Simulation summary

Formula	Space group	Case	Theory	Remark	Result
sapphire (aluminum oxide)	-	Ge_Al–Zn_Al complex, charge -1, spin 1/2, about C3 symmetry, nucleus: O with 4 Al at 1.83 to 2.00 Å, 4.24 Å from the atom with the most spin, mean of 3 alike	r2SCAN on HSE06 geometries	this charge is never the stable one	C_Q(¹⁷O) 2.07 MHz; net spin within the atom's Voronoi cell 0.005 electrons
Ge–Si bond oxidation in GeH(GeH3)2-SiH3 (SiGe model cluster) by aqueous HO2⁻	-	reactants plus 3 explicit H2O, etchant conc. 1 M, multistep oxidative route	r2SCAN-D4/SMD//B3LYP-D4	this method missed its lab check; ωB97M-V's barriers for Ge and SiGe are far above those from measured etch rates	base-10 logarithm of the per-bond Eyring rate in s⁻¹ at 25 °C and an etchant concentration of 1 mol L⁻¹ 7.3
Ga-Zn-O in the amorphous phase (Ga:Zn at. ratio 5:1)	-	O atom (bonded to 2 Ga and 1 Zn; 3.53 Å from the defect) at an O vacancy (charge 0; the missing O was bonded to 3 Ga; nearest metals Ga at 1.2 Å, Ga at 1.7 Å, Ga at 2.6 Å, Ga at 3.1 Å and Ga at 3.1 Å)	r²SCAN	such values missed their lab check; a learned potential made the glass; includes a lasting rearrangement of the glass	C_Q(¹⁷O) 5.36 MHz; electric field gradient asymmetry parameter 0.73
CdF2(s)	Fm-3m	etch reaction CdF2(s) + pyridine(g) → CdF2(py)(g) (py = pyridine)	RPBE//r2SCAN+rVV10	only r2SCAN+rVV10 has a lab check's verdict	energy change of the overall reaction per etched atom 0.88 eV
ZrSiO4 in non-crystalline form	-	reaction Si-O + NH3 → Si-NH2 + H-O of one molecule with one Si-O bond, one representative site: d(Si–O) = 1.68 Å, attacked Si neighbors 4 O, leaving O neighbors 2 Si + 1 Zr, ∠Si–O–X = 87°, 123° from this bond	rev-vdW-DF2 on r2SCAN+rVV10 geometries	the same calculation in r2SCAN+rVV10 missed its lab check on reaction energies; a learned potential made the glass; other bonds change too; the search is unsure in glasses with a metal	reaction energy ΔE referenced to the isolated molecule and the bare glass, negative if favorable 0.94 eV
amorphous In-Zn oxide (In:Zn = 1:2)	-	O atom (bonded to 2 In and 2 Zn; 3.74 Å from the defect) at an O vacancy holding two H (charge +2; as one H on metal and a hydroxyl; the missing O was bonded to 2 In and 1 Zn; nearest metals Zn at 1.9 Å, In at 2.0 Å, In at 2.0 Å, In at 3.2 Å and Zn at 3.9 Å)	r²SCAN	such values missed their lab check; a learned potential made the glass	C_Q(¹⁷O) -2.32 MHz; electric field gradient asymmetry parameter 0.42
gaseous AlCl2(OSiMe3)	-	name: dichloro(trimethylsiloxo)aluminium	G0W0@ωB97X-D3(BJ)//ωB97X-D3(BJ)	not checked against measurements	binding energy of occupied level 8 counted down from the HOMO, degenerate levels counted once 13.7 eV; binding energy of occupied level 9 counted down from the HOMO, degenerate levels counted once 13.7 eV; binding energy of occupied level 10 counted down from the HOMO, degenerate levels counted once 14.2 eV; binding energy of occupied level 11 counted down from the HOMO, degenerate levels counted once 14.7 eV; binding energy of occupied level 12 counted down from the HOMO, degenerate levels counted once 15.2 eV; binding energy of occupied level 13 counted down from the HOMO, degenerate levels counted once 17.4 eV
clean Cu(110) surface after addition of 5.6 Cl/nm²	-	recoil ejection of Cl from the surface, single recoil event of 4.052 eV, outermost Cl knocked outward at 0° to the surface normal, 2 Cl-Cu bonds to the substrate, 0.72 nm² supercell at 0 K	r2SCAN molecular dynamics	-	normal kinetic energy of the Cl atom at 13.05 fs 3.15 eV; normal kinetic energy of the Cl atom at 24.71 fs 2.19 eV; normal kinetic energy of the Cl atom at 42.17 fs 1.30 eV; normal kinetic energy of the Cl atom at 64.97 fs 0.75 eV; normal kinetic energy of the Cl atom at 87.19 fs 0.58 eV